[HSE06] β-Si₃N₄, substitutional Ir on the Si site (Ir_Si): distance from the Ir atom to its nearest neighbour, N (charge -3) = 1.84 Å, displacement of the Ir atom from the lattice site (charge -3) = 0.90 Å, distance from the Ir atom to its nearest neighbour, N (charge -4) = 1.93 Å, displacement of the Ir atom from the lattice site (charge -4) = 0.87 Å, distance from the Ir atom to its nearest neighbour, N (charge -5) = 2.04 Å, displacement of the Ir atom from the lattice site (charge -5) = 0.84 Å
[DD-RSH-CAM] hexagonal BN, substitutional Ir on the B site (Ir_B): distance from the Ir atom to its nearest neighbour, N (charge +2) = 1.84 Å, displacement of the Ir atom from the lattice site (charge +2) = 1.10 Å, distance from the Ir atom to its nearest neighbour, N (charge +1) = 1.87 Å, displacement of the Ir atom from the lattice site (charge +1) = 1.13 Å, distance from the Ir atom to its nearest neighbour, N (charge 0) = 1.93 Å, displacement of the Ir atom from the lattice site (charge 0) = 1.23 Å